Zn3Ti (P63/mmc) by MS0 → DOS within ~0.2 eV of EF 0.461 states/eV per atom
Cu5Co2 (Immm) by MS0 → DOS within ~0.2 eV of EF 0.363 states/eV per atom, spin polarisation of the electronic states near the Fermi level -18.78 %, maximum local spin moment 1.782 μB
NaScPb2O6 (R3), neutral Pb vacancy (site 1 of 2), 30-atom cell, from the pure elements by DFT (r2SCAN) → defect formation enthalpy ΔHf 8.42 eV
Cu5Au (Cmmm), (100) surface, 11.0 Å thin film by DFT (LDA) (remark: doubtful: it includes the strain energy of another functional's geometry) → surface energy 2.12 J m⁻²
ordered Sn0.375Ge0.625 (P-43m) by DFT (PBEsol) → cell volume per atom 27.1 Å³/atom
ordered Ta0.5Nb0.5N (P-3m1), neutral N_i, 36-atom supercell by DFT (r2SCAN) → DOS within ~0.4 eV of EF 0.321 states/eV per atom
PtZr2Ge2 (P4/mbm), (100) surface, 9.8 Å thin film by hybrid DFT (HSE06) (remark: doubtful: it includes the strain energy of another functional's geometry) → surface energy 1.75 J m⁻²
Al2MgSe4 (R-3m), ultrathin sheet, 1-layer by DFT (LDA) → orientationally averaged effective hole mass (harmonic average) 0.506 m_e
Al3NP2 (P3m1), neutral V_Al (site 6 of 6), relative to the pure elements, supercell of 48 atoms by LAK (remark: doubtful: it includes the strain energy of another functional's geometry) → defect formation enthalpy ΔHf 5.25 eV
Ti2TaMoPt4Al8 (Fmm2) by DFT (r2SCAN) → volumetric mass density 9.153 g/cc, mean nearest-neighbor separation 2.687 angstrom, lattice parameter a 7.808 angstrom, unit cell dimension b 7.874 angstrom, length of lattice vector c 16.16 angstrom, Mo–neighbour distance averaged over the 12 closest atoms 2.754 angstrom
ordered Ta3WSe0.5S0.5Te7 (Pm) by rev-vdW-DF2 (remark: doubtful: the cells may differ in a second way, such as a distortion that only some of them made, so their differences needn't come from the stated change) → DOS within ~0.4 eV of EF 0.594 states/eV per atom, mixing enthalpy with respect to R3m Ta3WSeTe7 and R3m Ta3WSTe7 -2.206 meV/atom
ordered In0.8Ga0.2As0.8Sb0.2 (Cm), (010) surface, 6.5 Å thin film by HISS → electron affinity χ 4.35 eV
Ta4VTiHf2Ge4 (Amm2) by hybrid DFT (HSE06) → theoretical energy gap 0.00 eV
Ta4IrCo (P4/mcc) by HISS → theoretical energy gap 0.00 eV
HfPt3Se5Te3 (P3m1), Sb substituting for Se (site 4 of 5), 1 in 15 by rVV10 → substitution energy 0.03 eV
GaNaK2I4 (P2/m), neutral Na_K (site 1 of 2), 32-atom supercell by hybrid DFT (HSE06) → theoretical largest energy gap near the Fermi level 3.737 eV, theoretical ε(lowest unoccupied) − ε(highest occupied) 3.737 eV
Cd2PdK2Cl8 (C2/m) by DFT (r2SCAN) (remark: doubtful) → orientationally averaged effective hole mass (harmonic average) 4.131 m_e
V3HfC4 (R-3m), neutral v_V (site 1 of 2), relative to the pure elements, supercell of 32 atoms by DFT (r2SCAN) → defect formation enthalpy ΔHf 5.98 eV
Ti6BP2 (P-62m), (10-10) surface, 16.9 Å thin film by hybrid DFT (HSE06) (remark: doubtful: it includes the strain energy of another functional's geometry) → surface energy 2.52 J m⁻²
ordered In0.875Ga0.125Sb (Pmm2), neutral V_Sb (site 2 of 6), relative to the pure elements, supercell of 32 atoms by DFT (r2SCAN) (remark: doubtful) → defect formation enthalpy ΔHf 2.52 eV
AlFeRu2 (R-3m), Mn_Fe, on 1 of 8 sublattice sites by SevenNet-l3i5 (machine-learned potential) → substitution energy -0.02 eV
TaPd3 (Pmmn) by DFT (r2SCAN) → DOS within ~0.2 eV of EF 0.483 states/eV per atom
AgMgSr6 (I4/mmm) by MACE-MPA-0 (machine-learned potential) → cell volume per atom 44.5 Å³/atom
ordered Cd0.2Hg0.2Zn0.6Te (Cm) by PET-OMAD-S (machine-learned potential) → formation enthalpy -0.34 eV/atom